Simulation summary

r2SCAN+rVV10 predicts that In4MnZnSe8 [P-4, tetragonal] has a quadrupole coupling size (Mn) of 4.33 MHz and a highest NQR line (Mn) of 1.30 MHz.
r2SCAN gives Ga2Ca6O [P2_1/c, monoclinic] a quadrupole coupling size (O) of 0.297 MHz and a highest NQR line (O) of 0.083 MHz.
r2SCAN+U gives La2ZnMnO6 [C2/m] a quadrupole coupling size (Zn) of 1.59 MHz, a highest NQR line (Zn) of 0.442 MHz, a field gradient Vzz (Mn) of -0.40 ×10²¹ V/m², a field gradient's asymmetry (Mn) of 0.78, a quadrupole coupling size (Mn) of 3.23 MHz and a highest NQR line (Mn) of 0.886 MHz.
r2SCAN+rVV10 predicts that Ba6Te3SCl2 [C2/m] has a quadrupole coupling size (Cl) of 3.02 MHz and a highest NQR line (Cl) of 1.51 MHz.
r2SCAN+rVV10 gives BaBeBr4 [Pnna] a quadrupole coupling size (Be) of 0.069 MHz and a highest NQR line (Be) of 0.036 MHz.
r2SCAN+U+rVV10 gives TiCaCsBr6 [C2, monoclinic] a quadrupole coupling size (Ca) of 0.701 MHz, a highest NQR line (Ca) of 0.150 MHz, a field gradient Vzz (Ti) of 8.52 ×10²¹ V/m², a field gradient's asymmetry (Ti) of 0.06, a quadrupole coupling size (Ti) of 50.9 MHz and a highest NQR line (Ti) of 10.9 MHz.
r2SCAN gives AlCuNiHf [P6_3mc, hexagonal] a quadrupole coupling size (Ni) of 0.993 MHz, a highest NQR line (Ni) of 0.497 MHz, a field gradient Vzz (Cu) of -0.91 ×10²¹ V/m², a field gradient's asymmetry (Cu) of 0.00, a quadrupole coupling size (Cu) of 4.83 MHz and a highest NQR line (Cu) of 2.41 MHz.
r2SCAN+U predicts that CoLaBaO4 [Cm, monoclinic] has a quadrupole coupling size (La) of 52.7 MHz, a highest NQR line (La) of 11.3 MHz, a field gradient Vzz (Co) of 11.0 ×10²¹ V/m², a field gradient's asymmetry (Co) of 0.40, a quadrupole coupling size (Co) of 111 MHz and a highest NQR line (Co) of 23.5 MHz.
r2SCAN+rVV10 predicts that AlCaCsTe3 [Cmcm, orthorhombic] has a quadrupole coupling size (Ca) of 1.16 MHz, a highest NQR line (Ca) of 0.245 MHz, a field gradient Vzz (Al) of -2.45 ×10²¹ V/m², a field gradient's asymmetry (Al) of 0.45, a quadrupole coupling size (Al) of 8.67 MHz and a highest NQR line (Al) of 2.51 MHz.
r2SCAN+rVV10 predicts that NbCs2SeBr5 [I4mm, tetragonal] has a quadrupole coupling size (Nb) of 72.3 MHz, a highest NQR line (Nb) of 12.1 MHz, a field gradient Vzz (Se) of -14.9 ×10²¹ V/m² and a field gradient's asymmetry (Se) of 0.00.
r2SCAN predicts that PtPdLaSr [Amm2, orthorhombic] has a quadrupole coupling size (La) of 29.9 MHz, a highest NQR line (La) of 6.30 MHz, a field gradient Vzz (Pd) of 6.41 ×10²¹ V/m², a field gradient's asymmetry (Pd) of 0.81, a quadrupole coupling size (Pd) of 102 MHz and a highest NQR line (Pd) of 27.9 MHz.
r2SCAN predicts that ZnAu3Pd [P-1, triclinic] has a quadrupole coupling size (Zn) of 4.93 MHz and a highest NQR line (Zn) of 1.46 MHz.
r2SCAN gives AlGa5In2 [P-1, triclinic] a quadrupole coupling size (Al) of 8.49 MHz and a highest NQR line (Al) of 2.54 MHz.
r2SCAN+rVV10 predicts that C6H10ClNO [C2/c, monoclinic] has a quadrupole coupling size (N) of 3.19 MHz, a highest NQR line (N) of 2.82 MHz, a field gradient Vzz (Cl) of 34.6 ×10²¹ V/m², a field gradient's asymmetry (Cl) of 0.03, a quadrupole coupling size (Cl) of 68.3 MHz and a highest NQR line (Cl) of 34.2 MHz.
r2SCAN gives Pt2Zr2La [I4/mmm, tetragonal] a quadrupole coupling size (Zr) of 32.1 MHz and a highest NQR line (Zr) of 9.62 MHz.
r2SCAN gives Ta2Nb2Tc [I4/mmm] a quadrupole coupling size (Tc) of 12.4 MHz and a highest NQR line (Tc) of 2.07 MHz.
r2SCAN+rVV10 gives InZnCsAs2 [C2/m, monoclinic] a quadrupole coupling size (Zn) of 12.9 MHz, a highest NQR line (Zn) of 3.75 MHz, a field gradient Vzz (In) of 14.2 ×10²¹ V/m², a field gradient's asymmetry (In) of 0.15, a quadrupole coupling size (In) of 265 MHz and a highest NQR line (In) of 44.1 MHz.
r2SCAN+rVV10 gives ZrScLa2Sb4 [P2/m, monoclinic] a quadrupole coupling size (Zr) of 5.91 MHz and a highest NQR line (Zr) of 1.70 MHz.
r2SCAN+rVV10 gives CuCeSrTe3 [Cmcm, orthorhombic] a quadrupole coupling size (Cu) of 4.95 MHz and a highest NQR line (Cu) of 2.52 MHz.
r2SCAN predicts that BaGeO3 [P212121] has a quadrupole coupling size (Ge) of 56.3 MHz and a highest NQR line (Ge) of 8.84 MHz.
r2SCAN gives Al4GaPd [I4_1/amd, tetragonal] a quadrupole coupling size (Ga) of 2.32 MHz, a highest NQR line (Ga) of 1.16 MHz, a field gradient Vzz (Al) of -1.85 ×10²¹ V/m², a field gradient's asymmetry (Al) of 0.79, a quadrupole coupling size (Al) of 6.58 MHz and a highest NQR line (Al) of 1.80 MHz.
r2SCAN+rVV10 predicts that MgIn2Te4 [I-42m] has a quadrupole coupling size (In) of 19.2 MHz, a highest NQR line (In) of 3.19 MHz, a field gradient Vzz (Te) of -32.6 ×10²¹ V/m² and a field gradient's asymmetry (Te) of 0.54.
r2SCAN+rVV10 predicts that Ag3Rb2CsSb2 [R-3m, rhombohedral] has a quadrupole coupling size (Rb) of 10.8 MHz, a highest NQR line (Rb) of 5.41 MHz, a field gradient Vzz (Ag) of -18.1 ×10²¹ V/m², a field gradient's asymmetry (Ag) of 0.13, a field gradient Vzz (Sb) of 5.87 ×10²¹ V/m² and a field gradient's asymmetry (Sb) of 0.00.
r2SCAN gives Co2Sr2As2N [C2/m, monoclinic] a quadrupole coupling size (Co) of 51.7 MHz, a highest NQR line (Co) of 10.3 MHz, a field gradient Vzz (As) of 4.42 ×10²¹ V/m², a field gradient's asymmetry (As) of 0.55, a quadrupole coupling size (As) of 33.3 MHz and a highest NQR line (As) of 17.5 MHz.